Computed values

FeCoRhSbAs<sub>4</sub> (space group P2<sub>1</sub>/c) | r2SCAN+rVV10 (remark: the magnetic order is undecided) | maximum local moment m<sub>max</sub> 2.83 μ_B | volume magnetization μ<sub>0M</sub> 0.25 T | absolute DOS spin polarization at E<sub>F</sub> 23 % | FM stabilisation energy against the most favourable competing order 0.0 meV per magnetic atom
Na<sub>3</sub>AgPdPtSe<sub>4</sub> (space group Pmn2<sub>1</sub>) | r2SCAN+rVV10 | formation enthalpy -0.75 eV per atom
cubic PbTiO3 (space group Pm-3m) | r2SCAN | net magnetic moment μ 0.00 Bohr magnetons per atom
MnHf<sub>2</sub>TaN<sub>5</sub> (space group Cmc2<sub>1</sub>) | r2SCAN | V/N 11.2 A^3/atom
Fe<sub>2</sub>O<sub>3</sub> (space group C2/m) | r2SCAN linear response, Monte Carlo | linear-response Curie temperature T<sub>C</sub> 945 K [measured: Fe2O3 (maghemite): Curie temperature = 918 K]
Fe<sub>2</sub>Ga<sub>2</sub>Ge<sub>3</sub> (space group Pnma) | r2SCAN | crystallographic density D<sub>x</sub> 7.14 g/cc | energy relative to competing phases 91 meV per atom | cohesive energy of the solid 3.78 eV per atom | DOS(E<sub>F</sub>) 0.28 per eV per atom
CaMn<sub>4</sub>Fe<sub>3</sub>O<sub>12</sub> (space group Im-3) | r2SCAN | calculated E<sub>gap</sub> 0.00 eV
Sr<sub>2</sub>NiO<sub>3</sub> (space group Immm) | r2SCAN+U | formation enthalpy -2.40 eV per atom
VB<sub>4</sub> (space group Pnnm) | r2SCAN | bulk modulus B 231 GPa
MgO (space group P4<sub>2</sub>/mnm) | r2SCAN | calculated E<sub>gap</sub> 4.16 eV [measured: MgO (rock-salt, Fm-3m): band gap = 7.8 eV (approximate)]
Bi2O3 (space group P63mc), compare: structure | RPBE against the same structure relaxed again | RPBE energy relative to the lower-energy structure reported for its trial 83 meV per atom
NiGeWO<sub>6</sub> (space group P2/c) | r2SCAN+U | V/N 10.2 A^3/atom
TlPbOF (space group Pbcm) | r2SCAN+rVV10 | net magnetic moment μ 0.00 Bohr magnetons per atom
Cu<sub>5</sub>NbO<sub>4</sub> (space group P2<sub>1</sub>/c) | r2SCAN (remark: the magnetic order is undecided) | net magnetic moment μ 0.05 Bohr magnetons per atom
MnMo2O4 (space group Fd-3m) | r2SCAN+U | resultant moment per magnetic site with spin orientations relaxed 0.00 μ_B
SrMnGeO<sub>5</sub> (space group P-3m1) | r2SCAN+U | crystallographic density D<sub>x</sub> 4.32 g/cc | energy relative to competing phases 228 meV per atom